DFT results

When CoPdSn₆ (space group R-3) is calculated with PBEsol, the lowest optical phonon frequency at Γ (imaginary shown as negative) is 14.94 1/cm.